Task: estimate the DD-r2SCANH result for C₆F₄I₂ (#14) (-1% equibiaxial strain in (001)).
Answer: computed smallest direct gap 5.636 eV

Task: estimate the r2SCAN+rVV10 result for HfGeO4 (I-4m2) (remark: doubtful: it includes the strain energy of another functional's geometry).
Answer: formation energy -2.82 eV/atom